DFT results

* IrPTe (Pbca): r²SCAN root-mean-square displacement of Ir along one axis at 298 K 0.052 Å, root-mean-square displacement of P along one axis at 298 K 0.059 Å, root-mean-square displacement of Te along one axis at 298 K 0.057 Å
* AgCd2AlSe4 (I-42m): r²SCAN+rVV10 root-mean-square displacement of Ag along one axis at 298 K 0.185 Å, root-mean-square displacement of Cd along one axis at 298 K 0.147 Å, root-mean-square displacement of Al along one axis at 298 K 0.113 Å, root-mean-square displacement of Se along one axis at 298 K 0.127 Å